First-principles data

When YCuSTe (space group P2_1/c) is calculated with r²SCAN, the cell volume per atom is 21.7 A^3/atom.

When TaIrCuNi3 (space group R3m) is calculated with GGA-PBEsol, the cell volume per atom is 12.0 A^3/atom.

We ran HSE on BaSr2LaRuZnO8 (space group Amm2) and found that its cell volume per atom is 14.3 A^3/atom.

When Hf2PtGa2 (space group C2/m) is calculated with SevenNet-l3i5 (machine-learned potential), the cell volume per atom is 18.2 A^3/atom.

We ran HSE on La2Ru2GeSi (space group P4mm) and found that its cell volume per atom is 21.8 A^3/atom.

We ran PET-OMAD-S (machine-learned potential) on Au2Ag (space group Cmcm) and found that its cell volume per atom is 16.8 A^3/atom.

We ran r²SCAN on Hf8Al (space group I4/mmm) and found that its cell volume per atom is 21.4 A^3/atom.

When AgGe2AsP2 (space group Cc) is calculated with GGA-PBEsol, the cell volume per atom is 21.7 A^3/atom.